Computed values

According to MACE-MPA-0 (machine-learned potential), In2Mg6N (P4/mmm) (remark: without LO-TO splitting) has a highest optical phonon frequency at Γ of 391 cm⁻¹.
According to DFT (r2SCAN), In3Al3NP5 (P3m1) has a lowest zone-center optical phonon frequency (negative if imaginary) of 39.73 cm⁻¹.